First-principles data

We ran PBE+D3(BJ) on SbTaF8 (Cmmm) and found that its cell length a is 5.629 angstrom, its cell length b is 7.268 angstrom, its unit-cell parameter c is 7.166 angstrom, its crystal density is 5.151 g/cm3 and its nearest-neighbor distance averaged over all atoms is 1.965 angstrom.